Calculated properties

When polar orthorhombic (Pca21) ZrO2 with Sc on 6.25% of the cation sites and F on 3.12% of the anion sites (stress-free, one quasi-random Zr30Sc2O62F2 cell) is calculated with DFT (LDA), the average low-frequency dielectric constant at constant strain is 23.8, the ε11^S (static, a = long axis) is 20.7, the low-frequency dielectric constant along [010], clamped cell is 25.5 and the clamped static relative permittivity along the polar axis c is 25.1.